Simulation summary

* intermetallic CoNi7 (space group Fm-3m): DFT-HSE06 highest spin moment of any atom 2.149 μB, polycrystalline Poisson's ratio ν (Hill average) 0.220, longitudinal wave velocity of the polycrystalline aggregate 5.262 km/s, aggregate shear-wave velocity VS 3.153 km/s, θD from the mean sound velocity 467.7 K